With HSE06+D3(BJ), we obtain for a sheet of Au2BrI in P42cm (4 layers) a calculated energy band gap of 1.16 eV.
With HISS, we obtain for a (10-10)-oriented Hf2 Mg1 Pt4 Zn1 surface in R-3m, rhombohedral (5.2 Å film) a calculated energy band gap of 0.00 eV.